Simulation summary

According to PBEsol, a (100) surface slab of Co2PtSi2 (roughly 13 angstroms thick, using the ordered phase's crystallographic axes) has a lattice constant a of 2.660 Å, a lattice constant b of 6.599 Å, a mean distance to the nearest neighbour of 2.341 Å and a height between the outermost atoms of 11.78 Å.
At the HSE06 level, the (11-20) surface of Ti3CrN4 (space group R-3m) (7.4 Å film) shows a theoretical band gap of 0.0 eV.
At the PBEsol level, Li4Ba2AsP3 (space group #38) shows a shear modulus (Hill average) of 40.69 GPa, a Young's modulus (Hill average) of 94.43 GPa, a highest zone-centre vibration of the computed cell of 407.4 cm⁻¹, an energy of mixing from Li2BaAs2 and Li2BaP2 in the I4/mmm structure of 4.791 meV/atom, a Poisson's ratio (Hill average) of 0.160 and a longitudinal speed of sound in a polycrystal of 5.083 km/s.
At the r2SCAN+SOC level, a (10-10)-oriented surface of Cs2SnCl6 (cesium chlorostannate) (space group #164) (18.7 Å slab) shows an ionization energy of 6.5 eV.